Computed values

[SevenNet-l3i5 (machine-learned potential)] O1 Pb4 Sb2 (I4/mmm, No. 139): lowest optical phonon at the zone centre (negative if imaginary) = -130.6 cm⁻¹